Computed values

## TaTiCN (space group R3m, No. 160)
GGA-PBEsol results
E_form: -1.2 eV/atom

## NiAs-type MnSe, -1% (0001) biaxial strain
GGA-PBE results
wavenumber of the lowest-lying optical phonon at the Brillouin zone centre (negative if imaginary): 87.67 cm^-1